When CdLi₄P₂ [R3̄m] is calculated with PET-MAD-S 1.6 (machine-learned potential) (remark: without LO-TO splitting), the highest optical phonon frequency at Γ is 415 1/cm.
When AgCu3O2 [Cmce] is calculated with MACE-MPA-0+D3(BJ) (machine-learned potential) (remark: without LO-TO splitting), the highest optical phonon frequency at Γ is 618 1/cm.
When Sb₂STe₂ [R3m] is calculated with PBE+D3(BJ) (remark: without LO-TO splitting), the highest optical phonon frequency at Γ is 210 1/cm.
When ordered InAs₀.₄Sb₀.₆ [I4̄m2] is calculated with GGA-PBE (remark: without LO-TO splitting), the highest optical phonon frequency at Γ is 195 1/cm.
When MoW₂Si₆ [I4/mmm] is calculated with GGA-PBEsol (remark: without LO-TO splitting), the highest optical phonon frequency at Γ is 448 1/cm.
When ZrSnS4 [P2/m] is calculated with PET-OMat-S+D3(BJ) (machine-learned potential) (remark: without LO-TO splitting), the highest optical phonon frequency at Γ is 332 1/cm.
We ran SevenNet-l3i5 (machine-learned potential) on NbTiC [P3m1] (remark: without LO-TO splitting) and found that its highest optical phonon frequency at Γ is 577 1/cm.
We ran SevenNet-l3i5 (machine-learned potential) on Hf₄CN [Cmmm] (remark: without LO-TO splitting) and found that its highest optical phonon frequency at Γ is 424 1/cm.
We ran MACE-MPA-0 (machine-learned potential) on NiPtGeSi [Pmc2₁] (remark: without LO-TO splitting) and found that its highest optical phonon frequency at Γ is 357 1/cm.
We ran SevenNet-0 (machine-learned potential) on In2TeS [Pmn21] (remark: without LO-TO splitting) and found that its highest optical phonon frequency at Γ is 256 1/cm.
When CuCoGe₂ [Pmn2₁] is calculated with GGA-PBEsol (remark: without LO-TO splitting), the highest optical phonon frequency at Γ is 271 1/cm.
We ran PET-OMat-S (machine-learned potential) on Al₅Cu₂Ni₃ [P4/mmm] (remark: without LO-TO splitting) and found that its highest optical phonon frequency at Γ is 352 1/cm.